First-principles data

According to PBEsol+DMFT, orthorhombic LaTiO₃(100) surface (5.6 Å slab) has a largest lasting moment of a d shell in the paramagnet of 0.340 μB, a largest instantaneous moment of a d shell of 1.324 μB and a mass enhancement of the quasiparticles of 1.520.